First-principles data

## Ga4In3MgSr2 (P-4m2)
DFT (r2SCAN) results
interband imaginary permittivity ε″ at 0.5 eV: 42
interband imaginary permittivity ε″ at 0.75 eV: 24
interband imaginary permittivity ε″ at 1 eV: 19
interband imaginary permittivity ε″ at 1.25 eV: 23
interband imaginary permittivity ε″ at 1.5 eV: 27
interband imaginary permittivity ε″ at 2 eV: 30

## Y3Ir7Si4 (C2/m)
DFT (r2SCAN) results
interband imaginary permittivity ε″ at 3 eV: 15
interband imaginary permittivity ε″ at 5 eV: 8.1